Simulation summary

| Formula | Space group | Case | Functional | Remark | Result |
|---|---|---|---|---|---|
| monoclinic hafnium oxide | P2_1/c | Lu_{Hf}–S_{O} complex, charge +1, on the O site with 3 Hf at 2.04 to 2.14 Å, atom: O with 1 S at 1.72 Å, 2 Hf at 2.14 to 2.49 Å and 1 Lu at 2.21 Å, 1.7 Å from the defect | r2SCAN ΔSCF | such values missed their lab check | oxygen 1s core-electron binding energy minus its value at the same site in the defect-free lattice 2.07 eV; O 1s XPS chemical shift vs. the mean of all oxygen sites in the defect-free crystal 1.83 eV; O 1s initial-state CLS vs. the equivalent site in defect-free bulk 2.24 eV; final-state relaxation contribution to the O 1s BE shift from the perfect-lattice value at the same site -0.17 eV |
| non-crystalline Ga-Zn oxide of metal composition Ga:Zn = 5:1 | - | O atom (neighbours Ga at 1.89 Å (which has 4 O), Ga at 1.92 Å (5 O), Zn at 1.92 Å (4 O); H at 2.25 Å; 2.25 Å from the defect) at interstitial H (charge -1; as H on metal; nearest metals Ga at 1.6 Å, Ga at 1.7 Å, Ga at 2.8 Å, Ga at 3.0 Å and Ga at 3.1 Å) | HSE06 ΔSCF on r2SCAN geometries | not checked against measurements; a learned potential made the glass; usually not the lowest form at this charge; without the cell's charged background, about 0.2 eV higher per unit of positive charge | O 1s core-level binding energy shift relative to the O average in the defect-free film -0.95 eV |
| a-HfO2-coated a-InGaZn4O7 | - | O atom (bonded to 3 Hf at 2.04 to 2.21 Å; 1.8 Å into the amorphous HfO2 from the interface) in a stack | PBEsol ΔSCF on HSE06 geometries | atoms' shifts narrowly missed their lab check; one small model of the interface | oxygen 1s binding energy minus its average over the interior of the amorphous HfO2 layer 0.05 eV; initial-state ΔBE(O 1s) vs. mean line in the a-HfO2 interior 0.10 eV; core-hole screening contribution to the O 1s shift with respect to the average line in the interior of the amorphous HfO2 -0.05 eV |
| amorphous HfO2 on amorphous InGaZnO4 | - | O atom (bonded to 2 Ga at 1.91 to 2.02 Å and 2 In at 2.17 to 2.48 Å; 4.4 Å from the defect's centre; 4.4 Å into the amorphous InGaZnO4 from the interface) at an O vacancy (charge +2; 0.9 Å into the amorphous InGaZnO4 from the interface) in a stack | r2SCAN ΔSCF on HSE06 geometries | atoms' shifts narrowly missed their lab check; one small model of the interface; includes a wider rearrangement of the stack | change in the same atom's O 1s binding energy on introducing the defect 1.09 eV |
| non-crystalline In-Zn oxide of metal composition In:Zn = 1:5 | - | O atom (of a hydroxyl; neighbours Zn at 2.07 Å (which has 4 O), Zn at 2.10 Å (4 O), In at 2.20 Å (5 O); H at 0.982 Å; 0.98 Å from the defect) at interstitial H (charge -1; as a hydroxyl; nearest metals Zn at 2.3 Å, Zn at 2.3 Å, Zn at 2.6 Å, In at 2.6 Å and In at 2.6 Å) | LAK ΔSCF on r2SCAN geometries | a learned potential made the glass; metals trap two of the electrons, and in HSE06 such forms are almost never as stable as charge +1; without the cell's charged background, about 0.2 eV higher per unit of positive charge | O 1s core-level binding energy shift relative to the O average in the defect-free film 2.06 eV |
| hafnium silicate | I4_1/amd | Ti_{Hf}–Y_{Hf} complex, charge -1, atom: O with 1 Si at 1.61 Å, 1 Ti at 2.09 Å and 1 Y at 2.22 Å, 2.1 Å from the defect | PBEsol ΔSCF on r2SCAN geometries | such values missed their lab check | E_B(O 1s) − E_B(O 1s, perfect crystal) -0.74 eV |
| amorphous Al2O3 layer between (001)-oriented TiN electrodes | - | added O atom (bonded to 6 Ti at 2.16 to 2.21 Å; 4.2 Å into the electrode from the electrode's outer plane) at O on N's site (4.2 Å into the electrode from the electrode's outer plane) in a stack | r2SCAN ΔSCF | atoms' shifts narrowly missed their lab check; one small model of the interface; the stack has a lower, rebuilt form; the shift's zero is unsure by a few tenths of an eV; includes this model's interface dipole | ΔBE(O 1s) vs. the defect-free a-Al2O3 average at 3–5.5 Å from the metal -1.29 eV |
| hydroxylated hexagonal La2O3(0001) surface at a coverage of 10.0 OH nm⁻² | - | O atom (bonded to Mo, and to La of the surface) of intact adsorbed MoO2Cl2, coverage 0.83 per nm² | r2SCAN ΔSCF on r2SCAN+rVV10 geometries | its lab check passed, but had no case like this; one of several forms of this termination; the surface is metastable, as it has a lower form; partly dissociated, with a bond stretched by over 18%; the substrate's O line converged slowly; a bond of the surface opens; a little less sure, as it converged slowly | O 1s BE shift from the substrate signal 2.09 eV; final-state relaxation term in BE(O 1s) − BE(substrate O 1s) 0.04 eV |
| amorphous multicomponent oxide with In, Ga and Zn cations in a mole ratio of 5:1:6 | - | O atom (neighbours Zn at 1.92 Å (which has 4 O), Zn at 1.96 Å (4 O), Zn at 2.08 Å (3 O), In at 2.16 Å (6 O); 2.92 Å from the defect) at an O vacancy holding one H (charge -1; as H on metal; the missing O was bonded to 1 In, 1 Ga and 2 Zn; nearest metals Ga at 1.5 Å, Zn at 1.9 Å, In at 2.0 Å, Zn at 2.7 Å and Zn at 2.8 Å) | LAK ΔSCF on r2SCAN geometries | not checked against measurements; a learned potential made the glass; it may ionize in a larger cell; metals trap two of the electrons, and in HSE06 such forms are almost never as stable as charge +1; without the cell's charged background, about 0.2 eV higher per unit of positive charge | O 1s core-level binding energy shift relative to the O average in the defect-free film 0.33 eV |
| a-HfO2-coated a-In2O3 | - | O atom (bonded to 4 In at 2.16 to 2.27 Å; 2.8 Å from the defect's centre; 4.8 Å into the amorphous In2O3 from the interface) at an O vacancy with added 2 F (charge 0; 5.5 Å into the amorphous In2O3 from the interface) in a stack | PBEsol ΔSCF on HSE06 geometries | atoms' shifts narrowly missed their lab check; one small model of the interface; includes a wider rearrangement of the stack | change in the same atom's O 1s binding energy on introducing the defect 0.21 eV; O 1s core-level shift in the initial-state approximation, with respect to the same atom in the absence of the defect 0.22 eV; final-state term of ΔE_B(O 1s) relative to the same atom in the defect-free model -0.01 eV |
| non-crystalline In-Zn oxide of metal composition In:Zn = 5:1 | - | O atom (neighbours Zn at 1.95 Å (which has 4 O), In at 2.16 Å (5 O), In at 2.17 Å (6 O), In at 2.47 Å (5 O)), defect-free, quenched sample 5 | HSE06 ΔSCF on r2SCAN geometries | not checked against measurements; a learned potential made the glass | O 1s core-level binding energy shift relative to the O average in the defect-free film 0.31 eV |
| a-ZrO2-coated a-SiO2 | - | O atom (bonded to 1 Si at 1.64 Å and 2 Zr at 2.08 to 2.75 Å; 3.5 Å from the defect's centre; 0.9 Å into the amorphous SiO2 from the interface) at interstitial H (charge +1; 2.0 Å into the amorphous SiO2 from the interface) in a stack | HSE06 ΔSCF | atoms' shifts narrowly missed their lab check; one small model of the interface | change in the same atom's O 1s binding energy on introducing the defect 0.24 eV |
| amorphous multicomponent oxide with In, Ga and Zn cations in a mole ratio of 3:2:1 | - | O atom (neighbours Zn at 2.00 Å (which has 3 O), Zn at 2.10 Å (4 O), In at 2.10 Å (4 O), In at 2.35 Å (5 O); 2.47 Å from the defect) at an O vacancy holding two H (charge 0; as two H on metals; the missing O was bonded to 1 In, 1 Ga and 1 Zn; nearest metals Ga at 1.8 Å, Zn at 1.9 Å, In at 2.2 Å, Ga at 3.2 Å and Ga at 3.5 Å) | HSE06 ΔSCF on r2SCAN geometries | not checked against measurements; a learned potential made the glass | O 1s core-level binding energy shift relative to the O average in the defect-free film 0.11 eV |
| Mo(110)/a-Al2O3/Mo(110) MIM structure with 6.2 added oxygen atoms per nm² | - | O atom (bonded to 2 Al at 1.72 to 1.88 Å and 1 Y at 2.17 Å; bonded to the added Y; 3.4 Å into the amorphous Al2O3 from the electrode's outer plane) at Y on Al's site (2.4 Å into the amorphous Al2O3 from the electrode's outer plane) in a stack | r2SCAN ΔSCF | atoms' shifts narrowly missed their lab check; one small model of the interface; the stack has a lower, rebuilt form; the shift's zero is unsure by a few tenths of an eV | ΔBE(O 1s) vs. the defect-free a-Al2O3 average at 3–5.5 Å from the metal -1.03 eV |
| amorphous ZrO2 on amorphous Al2O3 | - | O atom (bonded to 3 Al at 1.78 to 1.95 Å; 2.8 Å from the defect's centre; 2.8 Å into the amorphous Al2O3 from the interface) at an O vacancy (charge 0; 4.2 Å into the amorphous Al2O3 from the interface) in a stack | PBEsol ΔSCF on HSE06 geometries | atoms' shifts narrowly missed their lab check; one small model of the interface; includes this model's interface dipole | oxygen 1s binding energy minus its average over the interior of the amorphous ZrO2 lacking the defect 0.82 eV; O 1s binding energy shift due to initial-state effects, relative to the line averaged over the interior of the amorphous ZrO2 before the defect is introduced -0.08 eV; final-state shift ΔE_FS(O 1s) vs. the mean line inside a-ZrO2 without the defect 0.90 eV |
| amorphous multicomponent oxide with In, Ga and Zn cations in a mole ratio of 2:1:1 | - | O atom (neighbours Zn at 1.99 Å (which has 4 O), Zn at 2.04 Å (4 O), In at 2.11 Å (4 O), In at 2.23 Å (6 O)), defect-free, quenched sample 8 | r2SCAN ΔSCF | not checked against measurements; a learned potential made the glass | O 1s core-level binding energy shift relative to the O average in the defect-free film 0.61 eV |
| clean anatase TiO2(101) | - | O atom (in C9H21O3Ti; bonded to C and Ti) of the adsorbed product of the step Ti(OiPr)4 → Ti(OiPr)3* + OiPr*, coverage 0.86 per nm² | HSE06 ΔSCF on r2SCAN+rVV10 geometries | not checked against measurements; the product may have lower forms | core-level O 1s binding-energy shift relative to O bonded to C and Ti in gaseous Ti(OiPr)4 0.92 eV |
| baddeleyite (zirconia) | - | F_{O}–Y_{Zr} complex, charge 0, on the O site with 3 Zr at 2.05 to 2.16 Å, atom: O with 2 Zr at 2.00 to 2.11 Å and 1 Y at 2.16 Å, 2.2 Å from the defect | r2SCAN ΔSCF | such values missed their lab check | oxygen 1s core-electron binding energy minus its value at the same site in the defect-free lattice -0.19 eV; O 1s XPS chemical shift vs. the mean of all oxygen sites in the defect-free crystal -0.41 eV; O 1s initial-state CLS vs. the equivalent site in defect-free bulk -0.27 eV; final-state relaxation contribution to the O 1s BE shift from the perfect-lattice value at the same site 0.08 eV |
| non-crystalline In-Zn oxide of metal composition In:Zn = 1:3 | - | O atom (neighbours Zn at 1.88 Å (which has 4 O), Zn at 1.94 Å (4 O), Zn at 1.97 Å (4 O), Zn at 1.99 Å (4 O)), defect-free, quenched sample 6 | LAK ΔSCF on r2SCAN geometries | not checked against measurements; a learned potential made the glass | O 1s core-level binding energy shift relative to the O average in the defect-free film 0.35 eV |
| underdense amorphous InGaZnO4 of density 5.53 g/cm³ | - | O atom (neighbours Ga at 1.86 Å (which has 5 O), Zn at 2.08 Å (5 O), In at 2.25 Å (5 O); 3.36 Å from the defect) at an O vacancy with one H 3.2 Å away (charge -1; as H on metal; the missing O was bonded to 3 In and 1 Ga; the metals nearest to the vacant site are Zn at 1.4 Å, In at 1.8 Å, In at 2.3 Å, Ga at 3.0 Å and Ga at 3.5 Å) | HSE06 ΔSCF on r2SCAN geometries | not checked against measurements; a learned potential made the glass; metals trap two of the electrons, and in HSE06 such forms are almost never as stable as charge +1; includes a lasting rearrangement of the glass; without the cell's charged background, about 0.2 eV higher per unit of positive charge | O 1s core-level binding energy shift relative to the O average in the defect-free film -1.30 eV |
| Ga2O3 (amorphous) | - | O atom (neighbours Ga at 1.86 Å (which has 5 O), Ga at 1.92 Å (6 O), Ga at 1.95 Å (5 O)), defect-free, quenched sample 7 | LAK ΔSCF on r2SCAN geometries | not checked against measurements; a learned potential made the glass | O 1s core-level binding energy shift relative to the O average in the defect-free film -1.02 eV |
| Al2O3-covered, indium-terminated InP(001) | - | O atom (bonded to 2 Al at 1.78 to 1.81 Å and 1 In at 2.15 Å; 4.8 Å from the defect's centre; 1.2 Å into the amorphous Al2O3 from the interface) at an In dangling bond (backed by two P and one O) (charge +1; 0.9 Å into the InP from the interface) in a stack | PBEsol ΔSCF on HSE06 geometries | atoms' shifts narrowly missed their lab check; one small model of the interface; includes a wider rearrangement of the stack | change in the same atom's O 1s binding energy on introducing the defect 0.61 eV; O 1s core-level shift in the initial-state approximation, with respect to the same atom in the absence of the defect 0.73 eV; final-state term of ΔE_B(O 1s) relative to the same atom in the defect-free model -0.12 eV |
| HfO2/SiO2 gate stack on Si0.75Ge0.25(001) biaxially strained to Si | - | O atom (bonded to 2 Si at 1.58 to 1.74 Å with an angle of 141°; 2.7 Å from the defect's centre; 2.5 Å into the amorphous SiO2 from the Si0.75Ge0.25/SiO2 interface at the channel's upper face) at a Si dangling bond (backed by one Ge, one O and one Si) with added O (charge -1; 0.3 Å into the amorphous SiO2 from the Si0.75Ge0.25/SiO2 interface at the channel's upper face) in a stack | r2SCAN ΔSCF on HSE06 geometries | atoms' shifts narrowly missed their lab check; one small model of the interface; the alloy is an ordered stand-in | O 1s XPS peak shift on the binding-energy scale, measured from the mean position inside the defect-free amorphous SiO2 covering the top of the channel -1.81 eV |
| ZrO2 on Si(001) with an interfacial SiO2 layer | - | O atom (bonded to 2 Si at 1.59 to 1.67 Å with an angle of 139°; 3.5 Å from the defect's centre; 0.8 Å into the amorphous SiO2 from the Si/SiO2 interface at the channel's lower face) at a Si dangling bond (backed by three Si) (charge -1; 0.4 Å into the Si from the Si/SiO2 interface at the channel's lower face) in a stack | HSE06 ΔSCF | atoms' shifts narrowly missed their lab check; one small model of the interface | O 1s XPS peak shift on the binding-energy scale, measured from the mean position inside the defect-free amorphous SiO2 covering the top of the channel -1.21 eV |